Computed values

Task: estimate the r2SCAN result for Y$_8$Zr$_4$Co$_5$Al intermetallic (#71).
Answer: maximum local magnetic moment 1.49 μ_B, net magnetization 0.00 T and absolute DOS spin polarization at E$_F$ 5 %

Q: What does r2SCAN give for a BeZnSi$_2$N$_4$(101) slab (#82) (remark: may be polar)?
A: The surface energy γ is 3.00 J m-2.

Task: estimate the r2SCAN+rVV10 result for indium iodide (InI) (#63).
Answer: magnetic moment per atom 0.00 Bohr magnetons per atom

Q: What does r2SCAN give for Nb2CoSi2 (Immm)?
A: The calculated electronic band gap is 0.00 eV.

Q: What does HSE06 give for Mn$_2$La$_2$O$_3$Se$_2$ (#139)?
A: The calculated lowest direct bandgap is 3.08 eV, the ρ$_{calc}$ is 6.07 g/cm3 and the signed distance to the hull of all other phases (positive above) is -3 meV/atom.

Task: estimate the r2SCAN+rVV10 result for BaSr2CuSbTe2 (P63/mmc).
Answer: ΔE$_f$ -1.51 eV/atom

Task: estimate the r2SCAN result for BaPdS (P213) (no spin).
Answer: ΔE$_f$ -1.35 eV/atom

Task: estimate the r2SCAN result for the (201) surface of LBO (LiB$_3$O$_5$).
Answer: surface energy γ 0.58 J m-2

Task: estimate the PBEsol result for Ti21N23 (P4/mmm).
Answer: shear elastic modulus 157 GPa and Young's modulus (Y) 396 GPa

Task: estimate the r2SCAN+D4 result for Ta2VO3(AsO4)3 (P2/c).
Answer: magnetic moment per atom 0.00 Bohr magnetons per atom

Task: estimate the r2SCAN result for NbRh$_3$ intermetallic (#194).
Answer: ΔE$_f$ -0.58 eV/atom

Q: What does r2SCAN give for LiMg6Ni (I4/mmm)?
A: The bulk elastic modulus is 47 GPa.